DFT results

r2SCAN gives GaNiBa in P2$_{1}$/c, No. 14 a σ$_{abs}$/V for a small spherical nanoparticle in water at λ = 400–700 nm of 22 μm²/μm³ and a σ$_{abs}$/V for a small spherical nanoparticle in water at λ = 700–1350 nm of 6.9 μm²/μm³.

r2SCAN predicts that InZn$_{5}$Mg$_{6}$ in P2/m, No. 10 has a σ$_{abs}$/V for a small spherical nanoparticle in water at λ = 400–700 nm of 8.0 μm²/μm³ and a σ$_{abs}$/V for a small spherical nanoparticle in water at λ = 700–1350 nm of 0.92 μm²/μm³.

r2SCAN predicts that ZnBaGe in P6$_{3}$/mmc, No. 194 has a σ$_{abs}$/V for a small spherical nanoparticle in water at λ = 400–700 nm of 14 μm²/μm³ and a σ$_{abs}$/V for a small spherical nanoparticle in water at λ = 700–1350 nm of 3.9 μm²/μm³.

r2SCAN predicts that PdNbTi$_{3}$ in C2/m, No. 12 has a σ$_{abs}$/V for a small spherical nanoparticle in water at λ = 400–700 nm of 14 μm²/μm³ and a σ$_{abs}$/V for a small spherical nanoparticle in water at λ = 700–1350 nm of 4.0 μm²/μm³.

r2SCAN predicts that LaPdAu2 in Cmcm has a σ$_{abs}$/V for a small spherical nanoparticle in water at λ = 400–700 nm of 17 μm²/μm³ and a σ$_{abs}$/V for a small spherical nanoparticle in water at λ = 700–1350 nm of 6.8 μm²/μm³.

r2SCAN gives Au$_{2}$Sr$_{2}$Ge$_{3}$ in Cmcm, No. 63 a σ$_{abs}$/V for a small spherical nanoparticle in water at λ = 400–700 nm of 13 μm²/μm³ and a σ$_{abs}$/V for a small spherical nanoparticle in water at λ = 700–1350 nm of 7.9 μm²/μm³.

r2SCAN predicts that NbTiHf$_{2}$O in P4/mmm, No. 123 has a σ$_{abs}$/V for a small spherical nanoparticle in water at λ = 400–700 nm of 16 μm²/μm³ and a σ$_{abs}$/V for a small spherical nanoparticle in water at λ = 700–1350 nm of 4.4 μm²/μm³.

r2SCAN predicts that ZnCo$_{3}$Sc$_{4}$ in P4/mmm, No. 123 has a σ$_{abs}$/V for a small spherical nanoparticle in water at λ = 400–700 nm of 14 μm²/μm³ and a σ$_{abs}$/V for a small spherical nanoparticle in water at λ = 700–1350 nm of 9.2 μm²/μm³.

r2SCAN predicts that Sn$_{3}$Fe$_{2}$Mn in Cmmm, No. 65 has a σ$_{abs}$/V for a small spherical nanoparticle in water at λ = 400–700 nm of 19 μm²/μm³ and a σ$_{abs}$/V for a small spherical nanoparticle in water at λ = 700–1350 nm of 6.0 μm²/μm³.

r2SCAN+rVV10 predicts that UCsSe$_{2}$ in R-3m, No. 166 has a σ$_{abs}$/V for a small spherical nanoparticle in water at λ = 400–700 nm of 2.5 μm²/μm³ and a σ$_{abs}$/V for a small spherical nanoparticle in water at λ = 700–1350 nm of 7.2 μm²/μm³.

r2SCAN predicts that IrPtBa$_{2}$N$_{2}$ in Pmmm, No. 47 has a σ$_{abs}$/V for a small spherical nanoparticle in water at λ = 400–700 nm of 28 μm²/μm³ and a σ$_{abs}$/V for a small spherical nanoparticle in water at λ = 700–1350 nm of 7.1 μm²/μm³.

r2SCAN gives Pd$_{5}$CaSrGe$_{2}$ in P4/mmm, No. 123 a σ$_{abs}$/V for a small spherical nanoparticle in water at λ = 400–700 nm of 24 μm²/μm³ and a σ$_{abs}$/V for a small spherical nanoparticle in water at λ = 700–1350 nm of 6.6 μm²/μm³.

r2SCAN predicts that IrMn$_{2}$Ti$_{3}$ in P4/mmm, No. 123 has a σ$_{abs}$/V for a small spherical nanoparticle in water at λ = 400–700 nm of 8.7 μm²/μm³ and a σ$_{abs}$/V for a small spherical nanoparticle in water at λ = 700–1350 nm of 3.5 μm²/μm³.

r2SCAN gives Al$_{5}$CuSc$_{6}$ in Cmmm, No. 65 a σ$_{abs}$/V for a small spherical nanoparticle in water at λ = 400–700 nm of 15 μm²/μm³ and a σ$_{abs}$/V for a small spherical nanoparticle in water at λ = 700–1350 nm of 3.5 μm²/μm³.

r2SCAN predicts that Y$_{4}$La in I4/m, No. 87 has a σ$_{abs}$/V for a small spherical nanoparticle in water at λ = 400–700 nm of 21 μm²/μm³ and a σ$_{abs}$/V for a small spherical nanoparticle in water at λ = 700–1350 nm of 5.8 μm²/μm³.

r2SCAN gives Ti2Pt9Ge in P4/mmm a σ$_{abs}$/V for a small spherical nanoparticle in water at λ = 400–700 nm of 6.7 μm²/μm³ and a σ$_{abs}$/V for a small spherical nanoparticle in water at λ = 700–1350 nm of 2.8 μm²/μm³.

r2SCAN gives V3Co5 in Cmmm a σ$_{abs}$/V for a small spherical nanoparticle in water at λ = 400–700 nm of 8.3 μm²/μm³ and a σ$_{abs}$/V for a small spherical nanoparticle in water at λ = 700–1350 nm of 3.4 μm²/μm³.

r2SCAN gives InZnCuNb in Pmmm, No. 47 a σ$_{abs}$/V for a small spherical nanoparticle in water at λ = 400–700 nm of 12 μm²/μm³ and a σ$_{abs}$/V for a small spherical nanoparticle in water at λ = 700–1350 nm of 7.9 μm²/μm³.

r2SCAN gives Mg3AgZn in Pmmn a σ$_{abs}$/V for a small spherical nanoparticle in water at λ = 400–700 nm of 9.4 μm²/μm³ and a σ$_{abs}$/V for a small spherical nanoparticle in water at λ = 700–1350 nm of 2.7 μm²/μm³.

r2SCAN gives Ga$_{3}$Cu$_{5}$Y$_{2}$ in Ibam, No. 72 a σ$_{abs}$/V for a small spherical nanoparticle in water at λ = 400–700 nm of 32 μm²/μm³ and a σ$_{abs}$/V for a small spherical nanoparticle in water at λ = 700–1350 nm of 3.1 μm²/μm³.

r2SCAN gives V2MnRh in P4/mmm a σ$_{abs}$/V for a small spherical nanoparticle in water at λ = 400–700 nm of 13 μm²/μm³ and a σ$_{abs}$/V for a small spherical nanoparticle in water at λ = 700–1350 nm of 4.7 μm²/μm³.

r2SCAN predicts that CuPd$_{4}$Ba$_{2}$Ge$_{3}$ in P-4m2, No. 115 has a σ$_{abs}$/V for a small spherical nanoparticle in water at λ = 400–700 nm of 28 μm²/μm³ and a σ$_{abs}$/V for a small spherical nanoparticle in water at λ = 700–1350 nm of 7.0 μm²/μm³.

r2SCAN predicts that GaNi$_{9}$Nb$_{2}$ in P4/mmm, No. 123 has a σ$_{abs}$/V for a small spherical nanoparticle in water at λ = 400–700 nm of 8.9 μm²/μm³ and a σ$_{abs}$/V for a small spherical nanoparticle in water at λ = 700–1350 nm of 2.4 μm²/μm³.

r2SCAN predicts that RhTa$_{2}$C in R-3m, No. 166 has a σ$_{abs}$/V for a small spherical nanoparticle in water at λ = 400–700 nm of 13 μm²/μm³ and a σ$_{abs}$/V for a small spherical nanoparticle in water at λ = 700–1350 nm of 4.6 μm²/μm³.

r2SCAN predicts that NiTa$_{3}$C in Cmcm, No. 63 has a σ$_{abs}$/V for a small spherical nanoparticle in water at λ = 400–700 nm of 14 μm²/μm³ and a σ$_{abs}$/V for a small spherical nanoparticle in water at λ = 700–1350 nm of 4.5 μm²/μm³.

r2SCAN gives Al$_{3}$GaIr$_{2}$Sc$_{2}$ in Cm, No. 8 a σ$_{abs}$/V for a small spherical nanoparticle in water at λ = 400–700 nm of 18 μm²/μm³ and a σ$_{abs}$/V for a small spherical nanoparticle in water at λ = 700–1350 nm of 5.3 μm²/μm³.

r2SCAN gives PtNi$_{4}$Y$_{2}$Ge$_{3}$ in P-4m2, No. 115 a σ$_{abs}$/V for a small spherical nanoparticle in water at λ = 400–700 nm of 23 μm²/μm³ and a σ$_{abs}$/V for a small spherical nanoparticle in water at λ = 700–1350 nm of 6.3 μm²/μm³.

r2SCAN gives ZnPd$_{7}$Sb$_{2}$Te$_{2}$ in I4/mmm, No. 139 a σ$_{abs}$/V for a small spherical nanoparticle in water at λ = 400–700 nm of 20 μm²/μm³ and a σ$_{abs}$/V for a small spherical nanoparticle in water at λ = 700–1350 nm of 3.6 μm²/μm³.

r2SCAN predicts that Pt$_{2}$Ti$_{3}$Si$_{3}$ in Cmcm, No. 63 has a σ$_{abs}$/V for a small spherical nanoparticle in water at λ = 400–700 nm of 14 μm²/μm³ and a σ$_{abs}$/V for a small spherical nanoparticle in water at λ = 700–1350 nm of 4.8 μm²/μm³.

r2SCAN gives CaYGaGe in Amm2 a σ$_{abs}$/V for a small spherical nanoparticle in water at λ = 400–700 nm of 14 μm²/μm³ and a σ$_{abs}$/V for a small spherical nanoparticle in water at λ = 700–1350 nm of 5.7 μm²/μm³.

r2SCAN+rVV10 gives PdNi$_{3}$Te$_{8}$ in C2/m, No. 12 a σ$_{abs}$/V for a small spherical nanoparticle in water at λ = 400–700 nm of 21 μm²/μm³ and a σ$_{abs}$/V for a small spherical nanoparticle in water at λ = 700–1350 nm of 5.5 μm²/μm³.

r2SCAN gives Rh$_{5}$Zr$_{2}$Ge in Pbam, No. 55 a σ$_{abs}$/V for a small spherical nanoparticle in water at λ = 400–700 nm of 8.3 μm²/μm³ and a σ$_{abs}$/V for a small spherical nanoparticle in water at λ = 700–1350 nm of 3.2 μm²/μm³.